Computed values

Formula; Space group; System; Method; Result; experiment
WSi₂N₄; P6₃/mmc; -; HSE06 hybrid DFT; "calculated min. direct gap 3.01 eV; calculated E_g^SOC 2.60 eV"; -
Mn3Al4Cr2O12; I41/amd; -; r2SCAN meta-GGA; "highest magnetic moment on any atom 3.95 Bohr magnetons; net magnetization 0.00 T; energy of the lowest non-ferromagnetic order relative to the ferromagnetic state -45 meV per magnetic atom"; -
ScAl2B4; R-3m; -; r2SCAN meta-GGA; "shear modulus 129 GPa; tensile modulus 308 GPa"; -
ScHfZr₂N₄; R3̄m; (011̄5)-oriented surface; r2SCAN meta-GGA; work function φ 2.51 eV; -
Sr2ZnUO6; P21/c; -; r2SCAN meta-GGA; "density 6.89 g/cm3; E_compound − E_competing phases 35 meV per atom; cohesive energy 5.77 eV atom⁻¹"; -
InAlO₃; Pna2₁; -; HSE06 hybrid DFT; cell volume per atom 11.3 Å³ per atom; -
Mg₄V₂O₉; P3̄c1; -; G₀W₀@r2SCAN; "minimum vertical band gap from one-shot GW with spin-orbit coupling 3.95 eV; calculated difference between the direct and fundamental band gaps (G0W0+SOC) 0.04 eV"; -
NaFe₂(AsO₄)(SO₄)₂; P1̄; -; r2SCAN+rVV10; cell volume per atom 12.7 Å³ per atom; -
ZrGa4; P4/mmm; no spin; r2SCAN meta-GGA; cell volume per atom 17.6 Å³ per atom; -
GdHg11PSe4S7; Pc; (010) surface; r2SCAN+rVV10; surface energy σ 0.53 J/m²; -
LiTa₂N₃; P3₁12; -; DFT (PBEsol); "weighted surface energy of the Wulff shape 1.39 J/m²; fraction of the Wulff shape covered by the predominant {hkl} family 100 %; flatness of the equilibrium crystal shape 1.01; elongation of the equilibrium crystal habit 1; ECS sphericity 0.81; 5 nm particle formation energy -1.154 eV atom⁻¹"; -
alpha-ZnC₂O₄·2H₂O; -; -; r2SCAN meta-GGA; E_form -1.21 eV atom⁻¹; -
HfTe₃ (hafnium tritelluride); P2₁/m; -; vdW-DF-cx; E_form -0.64 eV atom⁻¹; -
LiTlBa₂Mg₄W₂O₈(PO₄)₄; R3; -; r2SCAN+rVV10; calculated min. direct gap 2.90 eV; -
BiTeOF₇; P1̄; -; HSE06 hybrid DFT; calculated energy band gap 5.24 eV; -
SnGeO₃; R3̄; -; HSE06 hybrid DFT; calculated energy band gap 2.81 eV; -
KIn₃Cl₄; R3m; -; r2SCAN+rVV10; "density 3.99 g/cm3; E_compound − E_competing phases 66 meV per atom; cohesive energy 3.05 eV atom⁻¹"; -
Zr₃₂N₄₃; P1̄; -; r2SCAN meta-GGA; "density 5.71 g/cm3; E_compound − E_competing phases 43 meV per atom; cohesive energy 6.93 eV atom⁻¹"; -
Hg5CdTe2S4; C2; -; r2SCAN+rVV10; "density 7.37 g/cm3; E_compound − E_competing phases 41 meV per atom; cohesive energy 2.11 eV atom⁻¹"; -
Sr₃YbCl₈; Pm3̄m; no spin; HSE06+D3; "calculated min. direct gap 3.37 eV; density 3.72 g/cm3"; -
Ba2CoUO6; Fm-3m; -; r2SCAN+U; calculated energy band gap 1.78 eV; -
rock-salt silver fluoride; Fm3̄m; -; r2SCAN meta-GGA; "density 7.07 g/cm3; E_compound − E_competing phases 20 meV per atom; cohesive energy 3.00 eV atom⁻¹; density of states at the Fermi energy 0.05 per eV per atom"; density = 7.076 g/cm³ (rock salt (B1)), cohesive energy = 571 kJ/mol (heats of formation)
LaPrF₆; P321; -; r2SCAN meta-GGA; E_form -4.47 eV atom⁻¹; -
V₄Mn₃Fe; Im3̄m; -; r2SCAN meta-GGA; incompressibility 96 GPa; -
LiBi₄S₇; P1; -; r2SCAN+rVV10; cell volume per atom 24.7 Å³ per atom; -
Li8Sr3Ca3CuP3N12; P21; -; an estimate of Ce³⁺'s light (r2SCAN+U ΔSCF and a learned potential's force constants, scaled to measurement); estimated Ce³⁺ 5d→4f emission energy 1.23 eV; -
UHf₂C₃; P3̄m1; (011̄2)-oriented surface; r2SCAN meta-GGA; surface energy σ 1.62 J/m²; -
Ba₂TiGeO₆; Pm3̄m; -; r2SCAN+rVV10; net magnetization 0.00 Bohr magnetons per atom; -
Cu₂WO₄; I4₁/amd; -; r2SCAN+U; E_form -1.31 eV atom⁻¹; -
Ta₅NbC₆; C2/m; (131)-oriented surface; r2SCAN meta-GGA; surface energy σ 1.69 J/m²; -
CuAl₃PN₅; P2₁; -; r2SCAN meta-GGA; E_form -1.07 eV atom⁻¹; -
KLa₂PTe₂; P3̄m1; -; r2SCAN+rVV10; incompressibility 40 GPa; -